Calculated properties

Compound & Symmetry & Case & Theory & Result & experiment \\
\hline
MgRh2Sn & Fm-3m & (331) surface & DFT (r2SCAN) & surface energy γ 1.55 J/m² & - \\
cubic SrIrAs & P2$_{1}$3 & - & r²SCAN+rVV10 & a-axis plasma energy ħω_p 2.59 eV; plasma frequency ω$_{p}$ along b 2.59 eV; plasma energy along the c direction 2.59 eV; maximum plasma frequency over all directions 2.59 eV & - \\
chalcopyrite AgAlS$_{2}$ & - & - & r²SCANh, of the electrons alone, at long wavelengths & birefringence 0.070; refr. index 2.241 & refractive index 2.3 (chalcopyrite) \\
pyrite-type SnO$_{2}$ & Pa$\bar{3}$ & - & hybrid DFT (HSE06) & HSE06 Fermi surface complexity factor for electrons 1; m$_{e}$* (HSE06, lightest direction) 0.20 m_0; m$_{e}$* (HSE06, heaviest direction) 0.20 m_0; assured HSE06 conduction-band complexity factor 1; assured conduction-band density of states effective mass at the HSE06 level 0.20 m_0 & - \\
Ba5YO6 & C2/m & - & r²SCAN+rVV10 & atomic volume 19.3 Å³/atom & - \\
monoclinic Sr$_{3}$Al$_{2}$As$_{4}$ & C2/c & - & r²SCANh & net magnetization 0.00 μ_B/atom & - \\
monoclinic SrAl$_{4}$O$_{7}$ & C2/c & - & DFT (r2SCAN) & aa component of the lattice thermal conductivity tensor at 600 K (BTE with r2SCAN force constants) 3.90 W m⁻¹ K⁻¹; lattice thermal conductivity along the b axis at 600 K (BTE, r2SCAN) 3.83 W m⁻¹ K⁻¹; lattice thermal conductivity along [001] at 600 K obtained by solving the BTE with r2SCAN force constants 5.87 W m⁻¹ K⁻¹; r2SCAN BTE mean free path Λ$_{50}$ at 50% thermal conductivity accumulation at 600 K 18.8 nm; mean κ$_{lat}$ at 600 K with no phonon–isotope scattering (r2SCAN phonon BTE) 4.56 W m⁻¹ K⁻¹; Γ$_{4ph}$/Γ$_{total}$ of heat-carrying phonons at 600 K (r2SCAN, BTE) 10.8 % & - \\
GeSe2 & I-42d & (110) surface & DFT (r2SCAN) & surface energy γ 0.37 J/m² & - \\
rhombohedral TlLaSe$_{2}$ & R$\bar{3}$m & - & DFT (r2SCAN) & modulus of rigidity 20 GPa; Young's modulus (Y) 52 GPa & - \\
rhombohedral GdBiTe$_{3}$ & R3m & - & hybrid DFT (HSE06) & computed minimum direct energy gap 1.50 eV & - \\
trigonal TlFe$_{2}$Cl$_{6}$(10$\bar{1}$1) surface & P$\bar{3}$1m & - & DFT (r2SCAN) & surface energy γ 0.10 J/m² & - \\
ilmenite-type MgGeO3 & R-3 & temperature: 300 & hybrid DFT (HSE06) & HSE06 lattice thermal conductivity κ$_{lat}$ in the c direction at 300 K from the phonon Boltzmann equation 13.98 W m⁻¹ K⁻¹ & - \\